DFT results

Calculations on L12 YPd3 (Pm-3m) with PBEsol yield a density of 10.15 g cm⁻³, an energy above the convex hull of competing phases of -108 meV/atom and a D(EF) of 0.52 per eV per atom. Calculations on orthorhombic SnZrTe4 (#36) with r2SCAN yield a density of 5.92 g cm⁻³, an energy above the convex hull of competing phases of -7 meV/atom and an atomisation energy per atom of 3.65 eV per atom. Calculations on HgCdTe2 (C2/m) with r2SCAN yield a density of 7.44 g cm⁻³, an energy above the convex hull of competing phases of 135 meV/atom and an atomisation energy per atom of 1.77 eV per atom. With r2SCAN, we obtain for tetragonal Sn2Ag2Sr (#139) a density of 7.00 g cm⁻³, an energy above the convex hull of competing phases of -13 meV/atom, an atomisation energy per atom of 3.19 eV per atom and a D(EF) of 0.32 per eV per atom. Calculations on Ce2CoCuGe4 (Amm2) with r²SCAN+rVV10 yield a density of 7.70 g cm⁻³, an energy above the convex hull of competing phases of -7 meV/atom, an atomisation energy per atom of 4.90 eV per atom and a D(EF) of 0.60 per eV per atom. With r2SCAN, we obtain for hexagonal Ru2CeBa3O9 (#194) a density of 6.74 g cm⁻³, an energy above the convex hull of competing phases of 0 meV/atom and an atomisation energy per atom of 5.74 eV per atom. With r2SCAN, we obtain for orthorhombic Cu2BaSe2 a density of 6.47 g cm⁻³, an energy above the convex hull of competing phases of 1 meV/atom and an atomisation energy per atom of 4.03 eV per atom. Calculations on ZnNiGeO4 (Pnma) with r²SCAN+U yield a density of 5.68 g cm⁻³ and an energy above the convex hull of competing phases of 74 meV/atom. Calculations on cubic CoAsS (#198) with r²SCAN+rVV10 yield a density of 6.48 g cm⁻³, an energy above the convex hull of competing phases of 6 meV/atom and an atomisation energy per atom of 4.21 eV per atom. In experiments on it, the density is 6330 kg/m³ (cobaltite). Calculations on orthorhombic Cr2CdSeS3 (#44) with r²SCAN+rVV10 yield a density of 4.66 g cm⁻³, an energy above the convex hull of competing phases of 7 meV/atom and an atomisation energy per atom of 3.93 eV per atom. Calculations on tetragonal Ni5GeSe2 (#139) with r2SCAN yield a density of 7.32 g cm⁻³, an energy above the convex hull of competing phases of -31 meV/atom, an atomisation energy per atom of 4.35 eV per atom and a D(EF) of 0.44 per eV per atom. With PBEsol, we obtain for Ti6ZnSb (P-6m2) a density of 5.99 g cm⁻³, an energy above the convex hull of competing phases of 22 meV/atom and a D(EF) of 0.84 per eV per atom. With r²SCAN+rVV10, we obtain for alpha-AlNaH4 a density of 1.35 g cm⁻³, an energy above the convex hull of competing phases of -10 meV/atom and an atomisation energy per atom of 2.58 eV per atom. In the lab, AlNaH4 (I41/a) shows a density of 1.28 g/cm³ (tetragonal). Calculations on monoclinic NiLiO2 (#12) with r²SCAN+U+rVV10 yield a density of 4.90 g cm⁻³. Experiment gives NiLiO2 (layered, R-3m) a density of 4.8 g/cm³ (theoretical (crystallographic) density). Calculations on hexagonal PbHf2 (#194) with r2SCAN yield a density of 14.08 g cm⁻³, an energy above the convex hull of competing phases of 76 meV/atom, an atomisation energy per atom of 5.23 eV per atom and a D(EF) of 0.39 per eV per atom. Calculations on hexagonal AlGa3Sr2 (#187) with r2SCAN yield a density of 4.34 g cm⁻³, an energy above the convex hull of competing phases of 3 meV/atom, an atomisation energy per atom of 3.14 eV per atom and a D(EF) of 0.41 per eV per atom.